Simulation summary

CF4 adsorbed on fluorinated monoclinic ZrO2(-111), with 18.0 F per nm², coverage 0.75 per nm², intact by r2SCAN+rVV10 (remark: the surface is metastable, as it has a lower form) => E_def(surface) 0.02 eV, E(adsorbate in adsorbed geometry) − E(relaxed free adsorbate) 0.01 eV, interaction term of the adsorption energy, with adsorbate and surface in their deformed geometries -0.34 eV, E_ads,nl (nonlocal dispersion part of the adsorption energy) -0.21 eV, ΔZPE_ads 0.02 eV, highest adsorbate harmonic frequency 1262 cm^-1
SiCl2 adsorbate on a clean TiSi2(001) substrate (C54 phase), coverage 0.64 per nm², intact by r2SCAN+rVV10 (remark: the thin slab distorts; the surface is metastable, as it has a lower form; at best metastable, as a reacted form is lower in r2SCAN+rVV10) => E_def(surface) 0.44 eV, E(adsorbate in adsorbed geometry) − E(relaxed free adsorbate) 0.14 eV, interaction term of the adsorption energy, with adsorbate and surface in their deformed geometries -3.73 eV, E_ads,nl (nonlocal dispersion part of the adsorption energy) -0.34 eV, ΔZPE_ads 0.04 eV, highest adsorbate harmonic frequency 514 cm^-1
BiPh3 adsorbed on α-cristobalite SiO2(101) with 4.9 single silanols per nm², coverage 0.61 per nm², intact by r2SCAN+rVV10 => E_def(surface) 0.15 eV, E(adsorbate in adsorbed geometry) − E(relaxed free adsorbate) 0.08 eV, interaction term of the adsorption energy, with adsorbate and surface in their deformed geometries -1.30 eV, E_ads,nl (nonlocal dispersion part of the adsorption energy) -0.65 eV
H2O2 adsorbed on hydroxylated m-HfO2(-111), 2.3 terminal + 2.3 bridging OH nm⁻², coverage 0.76 per nm², intact by r2SCAN+rVV10 => E_def(surface) 0.25 eV, E(adsorbate in adsorbed geometry) − E(relaxed free adsorbate) 0.10 eV, interaction term of the adsorption energy, with adsorbate and surface in their deformed geometries -1.94 eV, E_ads,nl (nonlocal dispersion part of the adsorption energy) -0.21 eV, ΔZPE_ads 0.07 eV, highest adsorbate harmonic frequency 3512 cm^-1
O* on clean β-Si3N4(0001), coverage 0.67 per nm² by r2SCAN+rVV10 (remark: the surface is metastable, as it has a lower form; a bond of the surface opens) => E_def(surface) 4.33 eV, interaction term of the adsorption energy, with adsorbate and surface in their deformed geometries -8.75 eV, E_ads,nl (nonlocal dispersion part of the adsorption energy) -0.09 eV, ΔZPE_ads 0.10 eV, highest adsorbate harmonic frequency 871 cm^-1
Si(NMe2)4 adsorbed on hydroxylated α-Al2O3(0001), with 15.3 bridging OH per nm², coverage 0.73 per nm², intact by r2SCAN+rVV10 => E_def(surface) 0.06 eV, E(adsorbate in adsorbed geometry) − E(relaxed free adsorbate) 0.28 eV, interaction term of the adsorption energy, with adsorbate and surface in their deformed geometries -1.23 eV, E_ads,nl (nonlocal dispersion part of the adsorption energy) -0.63 eV
Si(nPr)Cl3 adsorbed on amorphous Si2N2O with 1.7 NH2, 3.4 OH and 3.4 NH per nm², coverage 0.85 per nm², intact by r2SCAN+rVV10 (remark: one small patch, and a learned potential made the glass; the surface is metastable, as it has a lower form) => E_def(surface) 0.02 eV, E(adsorbate in adsorbed geometry) − E(relaxed free adsorbate) 0.01 eV, interaction term of the adsorption energy, with adsorbate and surface in their deformed geometries -0.67 eV, E_ads,nl (nonlocal dispersion part of the adsorption energy) -0.42 eV
MeSO3H adsorbed on 4H-SiC(0001), with one OH on each top Si atom, coverage 1.02 per nm², intact by r2SCAN+rVV10 (remark: an idealized termination) => E_def(surface) 0.19 eV, E(adsorbate in adsorbed geometry) − E(relaxed free adsorbate) 0.08 eV, interaction term of the adsorption energy, with adsorbate and surface in their deformed geometries -1.07 eV, E_ads,nl (nonlocal dispersion part of the adsorption energy) -0.26 eV